DFT results

Task: estimate the r2SCAN+rVV10 result for PdSbSe₄ (#12).
Answer: mean Bader basin volume V_Bader of Pd 15.5 Å³, mean Bader basin volume V_Bader of Sb 19.0 Å³ and mean Bader basin volume V_Bader of Se 26.8 Å³

Task: estimate the DFT (r2SCAN) result for LaNiGeSi₂ (#107).
Answer: principal EFG component V_zz at the La site 1.04 ×10²¹ V/m², electric field gradient asymmetry η at the lanthanum nucleus 0.00, magnitude of C_Q(La) 5.20 MHz, max. NQR freq. (La) 1.11 MHz, principal EFG component V_zz at the Ni site -0.61 ×10²¹ V/m² and electric field gradient asymmetry η at the nickel nucleus 0.00